DFT results

Q: What does HSE06 on r2SCAN geometries give for a Zn atom (bonded to 4 O; 3.37 Å from the defect) at interstitial H (charge +1; as a hydroxyl; nearest metals Zn at 2.4 Å, Zn at 2.5 Å, In at 2.5 Å, Zn at 2.5 Å and Ga at 2.6 Å) in amorphous In-Ga-Zn oxide (In:Ga:Zn = 5:1:6) (remark: such values missed their lab check; a learned potential made the glass)?
A: The electric quadrupole interaction constant C_Q(⁶⁷Zn) is 14.2 MHz.

Task: estimate the rev-vdW-DF2//r2SCAN+rVV10 result for tris(dimethylamino)(methyl)silane adsorbed on bare Mo(110) (1.12 nm² cell) (remark: this method missed its lab check on desorption).
Answer: molecular adsorption energy, E(surface + molecule) − E(surface) − E(molecule) -1.45 eV

Task: estimate the r2SCAN result for an In atom (bonded to 6 O; 3.82 Å from the defect) at an O vacancy holding one H (charge +1; as H on metal; the missing O was bonded to 1 In and 3 Zn; nearest metals Zn at 1.7 Å, Zn at 1.9 Å, In at 2.2 Å, Zn at 2.5 Å and Ga at 3.6 Å) in amorphous In-Ga-Zn-O (In:Ga:Zn = 1:1:4) (remark: not checked against measurements; a learned potential made the glass; without the cell's charged background, about 0.2 eV higher per unit of positive charge; with the core hole its sign may differ).
Answer: initial-state In 1s core-level shift (CLS) from the mean In binding energy in the defect-free film -0.25 eV and initial-state indium 1s core-electron binding energy minus that of the same atom without the defect 0.04 eV

Task: estimate the r2SCAN+rVV10 result for a slab model of the monoclinic ZrO2 (100) surface (P21/c, free-standing, 5 cation layers) (clean slab) (remark: not checked against measurements).
Answer: specific surface energy (mean of both faces) 2.2 J/m2, energy with respect to the bulk monoclinic (P21/c) phase 752.5 meV per cation and absolute electrostatic potential energy difference between the vacuum regions on either side of the slab 0.27 eV

Task: estimate the scalar-relativistic PBE0 result for a pair of neutral Ar and Sb atoms in vacuum (lowest-energy state found, with respect to the isolated atoms) (remark: not checked against measurements).
Answer: energy relative to the separated atoms at R = 0.6 Å 975.5 eV, energy relative to the separated atoms at R = 0.7 Å 580.8 eV, energy relative to the separated atoms at R = 0.8 Å 361.6 eV, energy relative to the separated atoms at R = 0.9 Å 237.0 eV, energy relative to the separated atoms at R = 1 Å 160.7 eV and energy relative to the separated atoms at R = 1.1 Å 111.1 eV

Q: What does PBEsol on rescaled r2SCAN geometries (VASP) give for Pd_Ag at the ISF on the (111) plane in silver in Fm-3m (with respect to the same site in the bulk) (remark: not checked against measurements)?
A: The site energy ΔE in a hexagonal (ABA) stacking environment, 1.2 Å from the central plane of the planar defect is 0.029 eV, the site energy at 3.6 Å from the fault center (cubic stacking) is 0.010 eV and the site energy at 5.9 Å from the fault center (cubic stacking) is 0.000 eV.

Q: What does r2SCAN+rVV10 give for a Zr atom (bonded to 4 N, and to Al of the surface) of intact adsorbed Zr(NMe2)4 on pristine RuAl (110) facet (adsorbed at an areal density of 1.00/nm²)?
A: The min. Zr-N bond distance is 2.08 angstrom, the distance from Zr to its farthest bonded N neighbor is 2.19 angstrom, the zirconium–aluminum bond distance to the surface is 3.12 angstrom and the height h above the top non-H atom of the adsorbate-free slab is 2.8 angstrom.

Q: What does B3LYP-D4/C-PCM with no outer waters give for aqueous [RuF(OH)3(H2O)2]⁻ (octahedral, doublet)?
A: The O–H distance for the bond involving the most positive hydrogen atom is 0.972 angstrom, the ZPE is 236.8 kJ/mol and the co-ordination number of the ruthenium centre is 6.